Simulation summary

Q: What does a mean-field microkinetic model on rev-vdW-DF2 (worse than guessing on published processes) give for AB-type thermal Ir ALD on Ir(100) (A = Ir(cod)(MeCp), B = NH3) (doses: 10 Pa for 2 s then 100 Pa for 10 s, with 5 s purges, cod: 1,5-cyclooctadiene) (remark: this model missed its lab check; the model has no sink for the precursor's carbon, so any that stays limits growth; no sign that the precursor is stable; rests on which adsorbates are assumed to crowd each other; the precursor may go on decomposing, so the real window may end far lower; near this end, the cycles swing, perhaps falsely, and their mean is taken)?
A: The upper edge of the ALD window within the scanned range of 50 to 400 °C is 400 °C.

Task: estimate the result of a mean-field microkinetic model on RPBE//rev-vdW-DF2 (worse than guessing on published processes) for the Rh(hfac)(CO)2/HCOOH thermal ALD process for Rh on Rh(211) (doses: 10 Pa for 2 s then 100 Pa for 10 s, with 5 s purges, hfac: hexafluoroacetylacetonate) (remark: this model missed its lab check; every site acts as a step edge in the model; the precursor already loosens a ligand as it lands; the model has no sink for the precursor's carbon, so any that stays limits growth; no sign that the precursor is stable).
Answer: upper edge of the ALD window within the scanned range of 50 to 400 °C 400 °C

Task: estimate the result of a mean-field microkinetic model on r2SCAN+rVV10//rev-vdW-DF2 (worse than guessing on published processes) for thermal ALD of Ni on Ni(111) from NiCp(NO), then O2, then H2 (doses: 10 Pa for 2 s then 100 Pa for 10 s then 100 Pa for 10 s, with 5 s purges) (remark: this model missed its lab check; the model has no sink for the precursor's carbon, so any that stays limits growth; no sign that the precursor is stable; the window has gaps).
Answer: upper edge of the ALD window within the scanned range of 50 to 400 °C 400 °C